Pd on Mg's site in MgO (Fm-3m) (charge -1, spin 1/2, about D4h symmetry, nucleus: Mg with 6 O at 1.92 to 2.13 Å, 4.3 Å from the atom with the most spin, mean of 2 alike) was studied in DD-PBE0 on HSE06 geometries, where its quadrupole coupling eQVzz/h of ²⁵Mg equals -12.0 MHz and its net spin on the atom (in its Voronoi cell) equals -0.001 electrons.